methylated amorphous SiO2 with 2.8 × 10¹⁴ Si-CH3/cm² and 1.4 × 10¹⁴ OH/cm² (SiOCH model), bis(ethylcyclopentadienyl)ruthenium adsorbed on a full inhibitor layer of pivalic acid (bound by tBuCOOH + OH* → C5H9O2* + H2O; 0.7 per nm²), cell footprint 1.45 nm²
functional: transition-state theory on HSE06-D3(BJ)//r²SCAN+rVV10
remark: not checked against measurements; one patch of a glass that a learned potential made; the slab may have a lower form; with estimated vibrations
Arrhenius activation energy of molecular desorption (250 °C): 0.73 eV
log10 of the rate constant of molecular desorption in s⁻¹ (150 °C): 9.6
log10 of the rate constant of molecular desorption in s⁻¹ (250 °C): 11.2
log10 of the rate constant of molecular desorption in s⁻¹ (350 °C): 12.3